DFT results

DFT (PBEsol) predicts that a (101̄1)-oriented surface of Sn₄SbP₂ (R3̄m) (7.0 Å film) has a density of electronic states g(E) within roughly 0.2 eV on either side of the Fermi level of 0.326 states/eV per atom. SG4 predicts that Sb substituting for Nb (site 2 of 2) in Nb3SnS6 (P6322) (1 in 12) has a density of electronic states g(E) within roughly 0.4 eV on either side of the Fermi level of 0.328 states/eV per atom. DFT (PBEsol) gives a (110)-oriented surface of HfZrSi₂ (P4/mmm) (5.3 Å film) (remark: doubtful) a density of electronic states g(E) within roughly 0.2 eV on either side of the Fermi level of 0.434 states/eV per atom. r²SCAN+SOC gives a (100)-oriented surface of Ti₂IrGe₂ (P4/mnc) (9.6 Å film) an E_vac − EF of 4.00 eV.